Computed values

H_i in a-In-Sn-O (In:Sn = 5:1) (Δμ = 0 relative to ½H2, EF = CBM, sample 1 with 155 atoms) was studied in DFT-r2SCAN (remark: a learned potential made the glass; not checked against measurements), where its formation energy E^f[X^q] of the lowest-energy site, q = +1 equals -1.91 eV and its E_form at the most stable site (q = -1, hydride only for q = -1) equals 1.39 eV.

Within DD-PBE0, interstitial H in amorphous In-Si oxide (In:Si = 5:1) (155-atom sample no. 5, Fermi level at the conduction band minimum, against ½H2) (remark: a learned potential made the glass; not checked against measurements) is found to have a formation energy E^f[X^q] of the lowest-energy site, q = +1 of -0.78 eV, an E_form at the most stable site (q = -1, hydride only for q = -1) of 0.85 eV and a formation energy E_f at the most favorable site for OH with two neighboring trapped electrons at charge -1 of -0.42 eV.

Within HISS, interstitial H in amorphous In-Ga oxide (In:Ga = 3:1) (180-atom sample no. 4, Fermi level at the conduction band minimum, against ½H2) (remark: a learned potential made the glass; not checked against measurements; corrected for the glass's own relaxation) is found to have a formation energy E^f[X^q] of the lowest-energy site, q = +1 of -0.96 eV.

H interstitial in amorphous In-Ga-Zn-O (In:Ga:Zn = 1:3:6) (Δμ = 0 relative to ½H2, EF = CBM, sample 3 with 154 atoms) was studied in HSE06 (relaxed in HSE06) (remark: a learned potential made the glass; not checked against measurements; includes a lasting rearrangement of the glass), where its formation energy E_f at the most favorable site for OH with two neighboring trapped electrons at charge -1 equals 0.42 eV.

interstitial H in amorphous In-Ga-Mg oxide (In:Ga:Mg = 1:1:1) (154-atom sample no. 1, Fermi level at the conduction band minimum, against ½H2) was studied in HISS (remark: a learned potential made the glass; not checked against measurements; corrected for the glass's own relaxation), where its formation energy E^f[X^q] of the lowest-energy site, q = +1 equals -0.77 eV.

interstitial H in amorphous Sn-Zn oxide (Sn:Zn = 1:1) (155-atom sample no. 6, Fermi level at the conduction band minimum, against ½H2) was studied in DFT-r2SCAN (remark: a learned potential made the glass; not checked against measurements), where its formation energy E^f[X^q] of the lowest-energy site, q = +1 equals -1.38 eV and its E_form at the most stable site (q = -1, hydride only for q = -1) equals 1.17 eV.

Within HSE06 (relaxed in HSE06), an O vacancy in amorphous Ga-Zn oxide (Ga:Zn = 1:2) (156-atom sample no. 3, Fermi level at the conduction band minimum, against ½O2) (remark: a learned potential made the glass; not checked against measurements; corrected for the glass's own relaxation) is found to have a formation energy E^f[X^q] of the lowest-energy site, q = +2 of 3.34 eV.

interstitial H in amorphous In2O3 (in cells of 150 atoms) (mean over samples, Fermi level at the conduction band minimum, against ½H2) was studied in HSE06 (relaxed in HSE06) (remark: a learned potential made the glass; not checked against measurements), where its formation energy E^f[X^q] of the lowest-energy site, q = +1 equals -1.69 eV and its E_form at the most stable site (q = -1, hydride only for q = -1) equals 1.26 eV.

Within HISS, H_i in a-In-Ge-O (In:Ge = 5:1) (Δμ = 0 relative to ½H2, EF = CBM, sample 2 with 155 atoms) (remark: a learned potential made the glass; not checked against measurements) is found to have an E_form at the most stable site (q = -1, hydride only for q = -1) of 0.83 eV.